We ran r²SCAN on Ba1 Ge1 Ir2 P1 (I4mm) (remark: metallic, and in good metals electrons carry most of the heat) and found that its bulk-to-shear modulus ratio is 1.80, its longitudinal sound velocity v$_{L}$ is 4.09 km s⁻¹, its speed of sound (transverse waves) is 2.31 km s⁻¹, its average sound velocity is 2.57 km s⁻¹, its characteristic Debye temperature Θ is 277 K and its κ$_{L}$,min is 0.64 W m-1 K-1. We ran r²SCAN on La2TiIr4Si3 (P-4m2) and found that its plasma energy ħω_p is 2.91 eV, its root-mean-square Fermi velocity is 3.58 ×10⁵ m/s, its ρλ is 22.0 ×10⁻¹⁶ Ω m², its lowest plasma frequency ω$_{p}$ is 1.80 eV, its largest principal value of ω$_{p}$ is 3.34 eV and its electrical resistivity times electron mean free path (ρ·λ) for transport along the best axis is 16.8 ×10⁻¹⁶ Ω m². We ran HSE06 on F4 Fr2 O2 Os1 (C2/m) and found that its computed direct band gap is 3.16 eV, its bandgap calculated with spin–orbit coupling (SOC) is 3.13 eV and its computed spin-orbit-corrected direct band-gap energy is 3.15 eV. We ran r²SCAN on Y2RhIr3P4 (P-4m2) and found that its Re ε$_{r}$ at 633 nm wavelength is 5.2 and its imaginary part of the dielectric function at 633 nm is 15. We ran r²SCAN on zirconium cobalt silicide (Zr$_{4}$Co$_{7}$Si$_{6}$) (Im$\bar{3}$m) and found that its net magnetization is 0.05 μB/atom. We ran r2SCAN+U on manganese hafnium titanium oxide (MnHfTiO$_{6}$) (P4$_{2}$nm) and found that its bulk-to-shear modulus ratio is 1.99, its longitudinal sound velocity v$_{L}$ is 7.70 km s⁻¹, its speed of sound (transverse waves) is 4.22 km s⁻¹, its average sound velocity is 4.71 km s⁻¹, its characteristic Debye temperature Θ is 635 K and its κ$_{L}$,min is 1.8 W m-1 K-1. We ran r²SCAN on strontium indium germanide (Sr$_{2}$InGe) (P2$_{1}$/m) and found that its plasma energy ħω_p is 2.02 eV, its root-mean-square Fermi velocity is 3.26 ×10⁵ m/s, its ρλ is 42.1 ×10⁻¹⁶ Ω m², its lowest plasma frequency ω$_{p}$ is 1.10 eV, its largest principal value of ω$_{p}$ is 2.68 eV and its electrical resistivity times electron mean free path (ρ·λ) for transport along the best axis is 26.3 ×10⁻¹⁶ Ω m². When intermetallic SrAuGa (P6$_{3}$/mmc) is calculated with r²SCAN, the 5d orbital population per Au atom (occupied states) is 9.7, the E$_{F}$-referenced center of mass of the occupied Au 5d partial DOS is -4.83 eV, the 4s orbital population per Ga atom (occupied states) is 1.6, the E$_{F}$-referenced center of mass of the occupied Ga 4s partial DOS is -6.20 eV, the 4p orbital population per Ga atom (occupied states) is 2.7 and the E$_{F}$-referenced center of mass of the occupied Ga 4p partial DOS is -2.11 eV.